DFT results

C$_{10}$H$_7$ClO (Pna2$_1$) was studied in r2SCAN+rVV10, where its effective mass of holes in the c direction equals 3.5 m_e, its m$_h$* along b equals 14 m_e and its effective hole mass parallel to a equals 32 m_e. Within r2SCAN, BPrPt$_4$ (P6/mmm) is found to have a density of states at the Fermi level of 0.28 per eV per atom.